Computed values

Sr2LiAuO4 (P4/mmm)
functional: SevenNet-l3i5 (machine-learned potential)
ΔHf: -1.87 eV per atom

Sc2AlNbO7 (C2/m), C2/m ordering, 100% unlike pairs
functional: SCAN
remark: doubtful: it includes the strain energy of another functional's geometry
ΔHf: -3.40 eV per atom

Ba2NiF6 (P-3m1)
functional: PBEsol
mean atomic volume: 14.0 Å3/atom

Y2S2Se (R-3m)
functional: rMS-RPBEl
calculated energy band gap: 2.60 eV

Nb3SbO8F4 (Pmm2)
functional: PBEsol
calculated Eg (direct): 1.986 eV

W5Ag3 (Cmm2)
functional: HSE06
calculated energy band gap: 0.00 eV

Ti6ZnSn (P4/mmm), uniaxial [001] strain of -3%
functional: r2SCAN
unit cell dimension a: 4.114 Å
unit-cell edge length c: 15.97 Å
theoretical density: 5.791 g/cm^3
average nearest-neighbor distance: 2.850 Å
shortest Zn–X distance (X in the first shell): 2.809 Å
maximum first-shell bond length around zinc: 2.909 Å

Al4W5 (P-3m1)
functional: PET-OMAD-S (machine-learned potential)
remark: without LO-TO splitting
ω_max(Γ): 363 cm^-1